Compound; Theory; Remark; Thermochemical threshold energy at 0 K [eV]
gas-phase ion-pair formation e⁻ + InCl3(NHMe2) → InCl2(NHMe2)⁺ + Cl⁻ + e⁻; PBE0-D3(BJ)//ωB97X-D3(BJ); not checked against measurements; 7.24